DFT results

- Sc4InGaN2 in P-6m2, Se_N, 1 out of 8: HSE06 near-Fermi-level density of states (DOS, window half-width ≈ 0.4 eV) 0.377 states/eV per atom
- CaZnAl in C2/m, Cd_Zn, 1 out of 12: HSE06 near-Fermi-level density of states (DOS, window half-width ≈ 0.4 eV) 0.402 states/eV per atom
- MnAuCuAl in F-43m, neutral Au_Mn, calculated in a cell of 32 atoms: PBEsol near-Fermi-level density of states (DOS, window half-width ≈ 0.4 eV) 0.367 states/eV per atom, spin polarisation near the Fermi level -19.03 %, net spin magnetisation per cell 25.6 μ_B, maximum site-projected spin moment 3.519 μ_B
- Mo2Cr3Fe in R-3m: PBEsol near-Fermi-level density of states (DOS, window half-width ≈ 0.4 eV) 1.356 states/eV per atom
- NbRu3Co2Al4 in P4mm: rev-vdW-DF2 near-Fermi-level density of states (DOS, window half-width ≈ 0.4 eV) 0.638 states/eV per atom
- FeRh2Pt9 in P4/mmm: r2SCAN near-Fermi-level density of states (DOS, window half-width ≈ 0.4 eV) 1.159 states/eV per atom, spin polarisation near the Fermi level -4.51 %, maximum site-projected spin moment 3.581 μ_B
- Ti3Co4Zn in R-3m, Nb substituting for Ti (14-fold site), 1 in 12: PBEsol near-Fermi-level density of states (DOS, window half-width ≈ 0.4 eV) 0.770 states/eV per atom, spin polarisation near the Fermi level 24.08 %, net spin magnetisation per cell 7.876 μ_B, maximum site-projected spin moment 0.730 μ_B
- CrTa2NbC4 in R3m, Hf_Nb, 1 out of 4: r2SCAN near-Fermi-level density of states (DOS, window half-width ≈ 0.4 eV) 0.296 states/eV per atom, spin polarisation near the Fermi level 2.27 %, net spin magnetisation per cell 9.155 μ_B, maximum site-projected spin moment 2.281 μ_B